| crystal | symmetry | functional | volume [Å³/atom] |
|---|---|---|---|
| Ti5P3 | P63/mcm | DFT-PBE | 15 |